Simulation summary

Calculations on P-6m2 TaN(11-20) on Cm ScAl3N4(010) [wurtzite (11-20)] with r2SCAN+rVV10 (remark: this method failed a lab check: work of separation) yield a work of separation (WoS) of 2.58 J m-2.